First-principles data

Crystal & Space group & System & expt. & Theory & Remark & Result \\
\hline
(11-20)-oriented SrCaNF surface & R3m & 9.0 Å film & - & hybrid DFT (HSE06) & - & γ_surf 1.06 J m-2 \\
FeRuAl6 & Pmn21 & - & - & r2SCAN-L & doubtful: it includes the strain energy of another functional's geometry & formation energy from the elements -0.39 eV per atom \\
HfCrRuAl & F-43m & (110) surface, 11.0 Å film & - & DFT (r2SCAN) & - & highest spin magnetic moment among all atomic sites 3.588 μB \\
Nb2O5 & P-1 & Sn_Nb, 1 in 8 & undoped Nb2O5 (phase not stated): band gap = 3.4 eV (approximate) & hybrid DFT (HSE06) & - & theoretical largest spacing between adjacent energy levels near the Fermi level 2.444 eV; theoretical energy separation between the highest filled and lowest empty states 2.444 eV; net spin magnetization integrated over the cell 1 μB; highest spin magnetic moment among all atomic sites 0.844 μB \\
Mn4AlGe & Pmc21 & neutral Mn_Al, 24-atom cell, from the pure elements & - & DFT-PBEsol & doubtful & formation enthalpy 0.41 eV \\
AuGa5Te8 & P-42m & Bi_Te (next to 1 Au and 2 Ga), 12.5% Bi & - & hybrid DFT (HSE06) & - & theoretical energy separation between the highest filled and lowest empty states 0.000 eV \\
NaAuGe & Imm2 & neutral Na vacancy (site 2 of 2), 24-atom cell & - & HSE12 & - & near-Fermi-level density of states (DOS, window half-width ≈ 0.4 eV) 0.270 states/eV per atom \\
(110)-oriented IrNi5Zn4 surface & P4/mmm & 7.4 Å film & - & DFT (r2SCAN) & - & near-Fermi-level density of states (DOS, window half-width ≈ 0.2 eV) 0.678 states/eV per atom \\
Mn2CoAl & F-43m & Mg_Mn (next to 4 Co and 4 Mn), 1 in 16 & - & DFT (r2SCAN) & doubtful: the run may have ended in a false, metastable or unconverged electronic or spin state & substitutional energy 0.67 eV \\
GeO2 & Pnma & (100) surface, 4.8 Å film & - & PBEsol+D3 & - & ionization potential (IP) 7.22 eV \\
CaY3Al8 & R3m & Ni_Al (site 3 of 4), 1 in 32 & - & DFT-PBEsol & - & near-Fermi-level density of states (DOS, window half-width ≈ 0.4 eV) 0.575 states/eV per atom \\
PtCu3 & I4/mmm & Li_Cu (site 2 of 2), 1 in 24 & - & r2SCAN+SOC & doubtful: it includes the strain energy of another functional's geometry & substitutional energy -0.50 eV \\
Pt6Pd6S23Cl & Cm & - & - & DFT (LDA) & doubtful: the moment doesn't fit the electron count, so bands are partly filled on this k-mesh & theoretical largest spacing between adjacent energy levels near the Fermi level 0.373 eV; theoretical energy separation between the highest filled and lowest empty states 0.000 eV \\
scheelite-type YVO4 & - & neutral v_Y, 24-atom cell, from the pure elements & - & LAK & doubtful: it includes the strain energy of another functional's geometry & formation enthalpy 15.88 eV \\
(110)-oriented ordered Ta0.2Nb0.8Mn surface & P4/mmm & 8.6 Å film & - & hybrid DFT (HSE06) & - & theoretical E_gap 0.00 eV \\
orthorhombic La2CuO4 & - & Te_Cu, 1 in 4 & - & DFT-PBEsol & - & near-Fermi-level density of states (DOS, window half-width ≈ 0.4 eV) 0.111 states/eV per atom \\
RuFeIr3 & - & (001) film, about 10 Å thick (on the ordered crystal's own axes) & - & DFT (r2SCAN) & doubtful & magnetic moment per atom 0.37 μ_B/atom \\
PtPd2Al & I4/mcm & - & - & DFT-PBEsol & without LO-TO splitting & ω_max(Γ) 312 cm⁻¹ \\
Sr2CuSi & R3m & Na_Sr (site 2 of 2), 1 in 26 & - & DFT (r2SCAN) & - & substitutional energy 0.87 eV \\
InAl4PAs4 & Imm2 & neutral P_In, 50-atom cell, from the pure elements & - & MACE-MPA-0 (machine-learned potential) & - & formation enthalpy 1.54 eV \\
(001)-oriented BaMg2Au surface & Cmcm & 16.8 Å film & - & BEEF-vdW & - & near-Fermi-level density of states (DOS, window half-width ≈ 0.2 eV) 0.587 states/eV per atom \\
La2IrNi4Sb3 & P-4m2 & - & - & r2SCAN+rVV10 & - & formation energy from the elements -0.61 eV per atom \\
CsAgAu2Se2 & C2/m & neutral V_Au, 36-atom cell & - & DFT (r2SCAN) & doubtful: a missing or small moment may come from starting with too little spin, or none & theoretical largest spacing between adjacent energy levels near the Fermi level 2.009 eV \\
WRhCo2 & Amm2 & neutral Rh_W (site 1 of 2), 32-atom cell & - & hybrid DFT (HSE06) & - & near-Fermi-level density of states (DOS, window half-width ≈ 0.4 eV) 0.410 states/eV per atom; spin polarization near the Fermi level 8.01 %; net spin magnetization integrated over the cell 24.12 μB; highest spin magnetic moment among all atomic sites 1.931 μB \\
(100)-oriented K4AgCl5 surface & I4 & 9.5 Å film & - & PBEsol+D3 & - & electron affinity 1.71 eV \\
Na5MoNO4 & Cmcm & C_N, 1 in 4 & - & DFT (r2SCAN) & - & net spin magnetization integrated over the cell 1 μB \\
(11-20)-oriented NbAuSe2 surface & P63/mmc & 8.5 Å film & - & optB88-vdW & - & E_vac − EF 4.64 eV \\
SnZr2STe4Se & Cm & - & - & DFT (r2SCAN) & doubtful: it relaxed to a cell whose proportions differ from the given one's by over 8% & transverse sound velocity vt of the polycrystalline aggregate 1.461 km/s; elastic Debye temperature θD 152.6 K \\
Mg8S6TeSe & I-42m & - & - & DFT (r2SCAN) & - & average volume per atom 24.2 Å³ per atom \\
(110)-oriented MoCoGe4 surface & Pmc21 & 9.5 Å film & - & DFT (r2SCAN) & - & γ_surf 1.19 J m-2 \\
Au2HgO4 & I41/a & - & - & HSE12 & - & theoretical E_gap 2.61 eV \\
YAl & Pm-3m & - & - & r2SCAN-L & - & near-Fermi-level density of states (DOS, window half-width ≈ 0.2 eV) 0.342 states/eV per atom; Fermi-surface average of vF 5.699 10⁵ m/s \\